Calculated properties

Formula & Symmetry & Case & Method & Remark & Result \\
\hline
4H-carborundum & P6$_3$mc, hexagonal & Pd$_{\mathrm{Si}}$, 4H polytype, charge 0, spin 1, on the hexagonal site of Si, about Cs symmetry, nucleus: C with 3 Si at 1.85 Å and 1 Pd at 2.08 Å, 2.08 Å from the atom with the most spin & PBEsol on HSE06 geometries & the ground state is unsure & isotropic ¹³C hyperfine coupling a 15.3 MHz; axial ¹³C hyperfine coupling b (A∥ = a + 2b) 12.4 MHz; net spin on the atom (in its Voronoi cell) 0.294 electrons \\
diamond (carbon) & - & (Be$_{\mathrm{C}}$ + v$_{\mathrm{C}}$) complex, charge -1, spin 1/2, about Cs symmetry, nucleus: C with 4 C at 1.53 to 1.54 Å, 2.43 Å from the atom with the most spin, mean of 2 alike & r2SCAN on HSE06 geometries & in a test radical the isotropic part was over 25% off the all-electron value & isotropic ¹³C hyperfine coupling a 29.2 MHz; axial ¹³C hyperfine coupling b (A∥ = a + 2b) 4.38 MHz \\